Simulation summary

θ-CuGa$_2$, Ga$_{i}^{0}$ center, 24-atom cell, Ga-rich / LDA (remark: doubtful: it includes the strain energy of another functional's geometry) / formation energy 1.33 eV